DFT results

AlB2-type HfB2 [P6/mmm] (-0.8% uniaxial strain along [0001]) was studied in PBEsol, where its average DOS within approximately ±0.2 eV of the Fermi level equals 0.101 states/eV per atom, its energy difference ΔE with respect to the unstrained lattice equals 0.898 meV per atom and its stress along the uniaxial loading direction (positive for tension) equals -3.496 GPa. ThSbTe [P4/nmm] (+2% biaxial strain in the (100) plane) was studied in PBEsol (remark: doubtful), where its average DOS within approximately ±0.2 eV of the Fermi level equals 0.504 states/eV per atom. Nb3VC2N2 [No. 8] (uniaxial [001] strain of -1%) was studied in PBEsol, where its average DOS within approximately ±0.2 eV of the Fermi level equals 0.577 states/eV per atom, its energy difference ΔE with respect to the unstrained lattice equals 1.275 meV per atom and its stress along the uniaxial loading direction (positive for tension) equals -3.753 GPa. Within SCAN, Pt3Hg [Pm-3m] (+0.8% biaxial strain in the (111) plane) is found to have an average DOS within approximately ±0.2 eV of the Fermi level of 0.958 states/eV per atom, a Fermi-surface average of vF of 4.030 10⁵ m/s, an energy difference ΔE with respect to the unstrained lattice of 0.546 meV per atom and an average in-plane stress (σxx + σyy)/2 (tensile > 0) of 0.971 GPa.